Ba$_2$Cu$_4$GeSb$_3$ in #21, lead dopant on an antimony site (4-fold site), 1/9 substitution by PBEsol => average DOS within approximately ±0.4 eV of the Fermi level 0.355 states/eV per atom
SnPtGe in #216, neutral germanium-on-tin antisite, 24 atoms per supercell by HSE06 => average DOS within approximately ±0.4 eV of the Fermi level 0.316 states/eV per atom
Nb3Si5C8 in P3m1 by r2SCAN => average DOS within approximately ±0.4 eV of the Fermi level 0.329 states/eV per atom
WMoRu$_5$Co in #38, neutral tungsten-on-molybdenum antisite, 32 atoms per supercell by HSE06 => average DOS within approximately ±0.4 eV of the Fermi level 0.606 states/eV per atom